DFT results

Q: What does PBEsol+DMFT give for CdNiSnSe4 (I-4) (on the lattice of CdZnSnSe4)?
A: The largest lasting moment of a d shell in the paramagnet is 0.760 μB, the largest instantaneous moment of a d shell is 1.128 μB and the mass enhancement of the quasiparticles is 1.724.

Q: What does MACE-MPA-0 (machine-learned potential) give for SrCdO2 (P3121)?
A: The shear modulus (Hill average) is 16.32 GPa, the Young's modulus (Hill average) is 45.58 GPa, the elastic constant C11 is 105.8 GPa, the elastic constant C12 is 76.60 GPa, the elastic constant C13 is 51.11 GPa and the elastic constant C33 is 98.48 GPa.

Q: What does optB86b-vdW give for MgHfGa6 (P4/mmm)?
A: The volume is 17.2 Å³/atom.

Q: What does optPBE-vdW give for Ta7Mo (Cmmm)?
A: The lowest optical phonon at the zone centre (negative if imaginary) is 92.54 cm⁻¹.

Task: estimate the DFT-PBEsol result for NbGa (Cmcm).
Answer: Poisson's ratio (Hill average) 0.295, longitudinal speed of sound in a polycrystal 5.781 km/s, transverse speed of sound in a polycrystal 3.117 km/s and elastic Debye temperature 409.7 K

Q: What does mTASK give for BeZn4Se4Te (Cm)?
A: The calculated smallest direct gap is 2.941 eV.

Task: estimate the DFT-r2SCAN result for Ag4Au2TaNbSe8 (P-4m2).
Answer: density 6.130 g/cm³, mean distance to the nearest neighbour 2.532 Å, lattice constant a 8.832 Å, lattice constant c 6.012 Å and mean distance from Se to its 4 nearest neighbours 2.582 Å

Task: estimate the DFT-PBEsol result for CsCuS (Cmcm) (+1.2% uniaxial strain along [010]).
Answer: volume 32.6 Å³/atom

Task: estimate the DFT-PBEsol result for HfSnO4 (P21/c) (remark: without LO-TO splitting).
Answer: highest zone-center phonon frequency 767 cm-1

Q: What does DFT-r2SCAN give for Y4AsBi3 (Cmmm)?
A: The density of states within about 0.4 eV of the Fermi level is 0.134 states/eV per atom and the highest zone-centre vibration of the computed cell is 188.7 cm⁻¹.

Task: estimate the DFT-PBEsol result for LiIn5 (P4/mmm).
Answer: bulk modulus 40 GPa

Q: What does DFT-PBEsol give for ScNi4Zn (F-43m)?
A: The volume is 12.3 Å³/atom.

Q: What does DFT-HSE06 give for KLaPbF6 (P3)?
A: The volume is 15.9 Å³/atom.

Task: estimate the DFT-HSE06 result for LuAlTa2O8 (Cmmm).
Answer: density 8.302 g/cm³, mean distance to the nearest neighbour 1.962 Å, lattice constant a 6.503 Å, lattice constant b 6.853 Å, lattice constant c 6.210 Å and mean distance from the Lu site to its 6 nearest neighbours 2.187 Å

Q: What does TPSS give for MoCo (P4/mmm)?
A: The volume is 12.7 Å³/atom.

Task: estimate the DFT-HSE06 result for Cs2SeCl4Br2 (I4/mmm) (-1.5% biaxial strain in the (001) plane).
Answer: calculated smallest direct gap 3.215 eV